Calculations on Zr2AlN in R3m with MACE-MPA-0 (machine-learned potential) yield a volume of 16.4 Å³ per atom. With HISS, we obtain for CaNiSn$_2$Ge in I4mm, no. 107 a density of states within about 0.2 eV of the Fermi level of 0.208 states/eV per atom. With PET-MAD-S 1.6 (machine-learned potential), we obtain for V$_5$Pt in C2/m, no. 12 a shear modulus (Hill average) of 65.44 GPa, a Young's modulus (Hill average) of 175.2 GPa, a Poisson's ratio (Hill average) of 0.339, a longitudinal speed of sound in a polycrystal of 5.394 km/s, a transverse speed of sound in a polycrystal of 2.662 km/s and an elastic Debye temperature of 373.8 K. Calculations on Ga$_7$AlN$_5$As$_3$ in P3m1, no. 156 (-4.5% isotropic strain within the (0001) plane) with PBEsol (remark: without LO-TO splitting) yield a highest zone-center phonon frequency of 624 cm⁻¹.